Computed values

Formula; Symmetry; Theory; Result
CaGe2Pt3; C2/m; r2SCAN; "average Bader charge of Ca 1.45 e; average Bader charge of Pt -0.76 e; average Bader charge of Ge 0.41 e"
palmierite-type Ba3Nb2O8; R-3m; r2SCAN; "average Bader charge of Ba 1.63 e; average Bader charge of Nb 2.63 e; average Bader charge of O -1.27 e"
Ru5SiTa2; Pbam; r2SCAN; "average Bader charge of Ta 1.46 e; average Bader charge of Ru -0.66 e; average Bader charge of Si 0.39 e"
Sm2HfS5; Pnma; r2SCAN; "average Bader charge of Sm 1.95 e; average Bader charge of Hf 2.26 e; average Bader charge of S -1.23 e"
Pt9Sb2Zr; P4/mmm; r2SCAN; "average Bader charge of Zr 1.98 e; average Bader charge of Pt -0.42 e; average Bader charge of Sb 0.89 e"
C18H28CoN6O12; P-1; r2SCAN+rVV10; "average Bader charge of N -1.32 e; average Bader charge of H 0.22 e; average Bader charge of Co 1.42 e; average Bader charge of C 0.85 e; average Bader charge of O -1.25 e"
ordered Sr0.5Ca0.5MgAu2; R-3m; r2SCAN; "average Bader charge of Sr 1.42 e; average Bader charge of Ca 1.43 e; average Bader charge of Mg 1.52 e; average Bader charge of Au -1.47 e"
CuFS; P-1; r2SCAN; "average Bader charge of Cu 0.98 e; average Bader charge of S -0.25 e; average Bader charge of F -0.74 e"
Cs4Pa3Se12U; Im-3m; r2SCAN+rVV10; "average Bader charge of Cs 0.81 e; average Bader charge of Pa 2.17 e; average Bader charge of U 2.01 e; average Bader charge of Se -0.98 e"
Nb3W2Mo4; P-3m1; r2SCAN; "average Bader charge of Nb 0.62 e; average Bader charge of W -0.39 e; average Bader charge of Mo -0.27 e"
NiS4TaV; Imma; r2SCAN; "average Bader charge of Ni 0.58 e; average Bader charge of Ta 2.04 e; average Bader charge of V 1.44 e; average Bader charge of S -1.01 e"
Ba8NiPdAu2; P2/m; r2SCAN; "average Bader charge of Ba 0.89 e; average Bader charge of Ni -1.74 e; average Bader charge of Pd -1.82 e; average Bader charge of Au -1.77 e"
Zr4TaIn3; I4/mmm; r2SCAN; "average Bader charge of Zr 0.98 e; average Bader charge of Ta -0.93 e; average Bader charge of In -1.00 e"
Nb4Si3V; I4/mcm; r2SCAN; "average Bader charge of Nb 0.78 e; average Bader charge of V 0.73 e; average Bader charge of Si -1.28 e"
Bi4SnSr3; Pmn2_1; r2SCAN+rVV10; "average Bader charge of Sr 1.34 e; average Bader charge of Sn -0.40 e; average Bader charge of Bi -0.90 e"
GaNb6Ta; Pm-3; r2SCAN; "average Bader charge of Ta -0.41 e; average Bader charge of Nb 0.24 e; average Bader charge of Ga -1.01 e"
SiV7; I4/mmm; r2SCAN; "average Bader charge of V 0.20 e; average Bader charge of Si -1.40 e"
Bi2KO6Sb; R3; r2SCAN; "average Bader charge of K 0.84 e; average Bader charge of Bi 1.95 e; average Bader charge of Sb 2.97 e; average Bader charge of O -1.28 e"
PSnSr; P4/nmm; r2SCAN+rVV10; "average Bader charge of Sr 1.45 e; average Bader charge of Sn 0.07 e; average Bader charge of P -1.52 e"
La4Ni3Sb8; P-4m2; r2SCAN+rVV10; "average Bader charge of La 1.51 e; average Bader charge of Ni -0.37 e; average Bader charge of Sb -0.62 e"
NiSiV6; Pm-3; r2SCAN; "average Bader charge of V 0.49 e; average Bader charge of Ni -1.46 e; average Bader charge of Si -1.50 e"
As4Ca2NiPt3; P-4m2; r2SCAN; "average Bader charge of Ca 1.46 e; average Bader charge of Ni 0.05 e; average Bader charge of Pt -0.82 e; average Bader charge of As -0.13 e"
Al2La4Mg; R-3m; r2SCAN; "average Bader charge of La 0.87 e; average Bader charge of Mg 0.46 e; average Bader charge of Al -1.98 e"
Pd6YZn5; Cmmm; r2SCAN; "average Bader charge of Y 1.69 e; average Bader charge of Pd -0.59 e; average Bader charge of Zn 0.37 e"
O3RbReS; P2_1/c; r2SCAN; "average Bader charge of Rb 0.90 e; average Bader charge of Re 2.56 e; average Bader charge of O -0.94 e; average Bader charge of S -0.65 e"
Cl6Cs2NaP; Fm-3m; r2SCAN+rVV10; "average Bader charge of Cs 0.87 e; average Bader charge of Na 0.88 e; average Bader charge of P 1.23 e; average Bader charge of Cl -0.64 e"
Ba2AlNbS6; R-3m; r2SCAN; "average Bader charge of Ba 1.56 e; average Bader charge of Al 2.39 e; average Bader charge of Nb 2.07 e; average Bader charge of S -1.26 e"
Tb2Tl; Pmmn; r2SCAN; "average Bader charge of Tb 1.05 e; average Bader charge of Tl -2.10 e"
Fe6InY12; Im-3; r2SCAN; "average Bader charge of Y 1.17 e; average Bader charge of Fe -1.80 e; average Bader charge of In -2.52 e"
C13H12ClN3O4; C2/c; r2SCAN+rVV10; "average Bader charge of C 0.15 e; average Bader charge of H 0.24 e; average Bader charge of O -1.06 e; average Bader charge of N -1.30 e; average Bader charge of Cl 3.31 e"
Ta2Mo; P4/mmm; r2SCAN; "average Bader charge of Ta 0.29 e; average Bader charge of Mo -0.58 e"
F6Na4Pb; Cmcm; r2SCAN; "average Bader charge of Na 0.89 e; average Bader charge of Pb 1.57 e; average Bader charge of F -0.86 e"